Computed values

formula & symmetry & case & functional & vacancy-induced change in total magnetic moment [μ_B] \\
\hline
NaMn3O7 & R-3 & neutral O monovacancy & r²SCAN & 2 \\